Simulation summary

Task: estimate the PBEsol result for C2 Cr1 Tc2 (P6₃/mmc).
Answer: shear modulus of elasticity 234 GPa and Young's modulus 579 GPa

Task: estimate the r2SCAN+rVV10 result for Bi3 Te2 Tl1 (P3̄m1).
Answer: shear modulus of elasticity 25.1 GPa and Young's modulus 62.1 GPa

Task: estimate the r2SCAN+rVV10 result for Ba3BiN (R-3m).
Answer: shear modulus of elasticity 21 GPa and Young's modulus 52 GPa

Q: What does r²SCAN give for C6 Sc1 V5 (C2/m)?
A: The shear modulus of elasticity is 204 GPa and the Young's modulus is 495 GPa.